Computed values

We ran LDA on rescaled PBEsol geometries on the A step (close-packed, with a square microfacet) on the Ti-ended (111) surface of TiN (space group #225) (monolayer-high step from the (112) vicinal, 6.9 Å wide terraces, unreconstructed, second-lowest-energy termination (PBEsol, μ midway between pure-element limits), nitrogen-rich by 0.33 atoms per period vs crystal and terraces, least-coordinated Ti has 3 neighbours) (remark: such dipoles came out smaller than the few measured ones) and found that its dipole moment per step-edge period μ_step (positive for a work function decrease) is 0.409 D.

We ran r²SCAN+rVV10 on rescaled PBEsol geometries on the B step (close-packed, with a triangular microfacet) on the (111) surface of Co (space group #225) (no reconstruction, monolayer-high, from the (331) vicinal surface with 5.0 Å wide terraces) (remark: such dipoles came out smaller than the few measured ones) and found that its dipole moment per step-edge period μ_step (positive for a work function decrease) is 0.195 D.

When the step along [01-1] (that of faces tilted towards (111)) on the (211) surface of W (space group #229) (no reconstruction, monolayer-high, from the (322) vicinal surface with 9.1 Å wide terraces) is calculated with LDA on rescaled PBEsol geometries (remark: such dipoles came out smaller than the few measured ones), the dipole moment per step-edge period μ_step (positive for a work function decrease) is 0.167 D.